Simulation summary

revTPSS gives cubic perovskite RbMnCl3 (remark: doubtful) an electron effective mass m* of 3.47 m0.
MACE-MPA-0 (machine-learned potential) predicts that Co8InGaAl6 in Fmmm, no. 69 has a heat of formation of -0.44 eV/atom.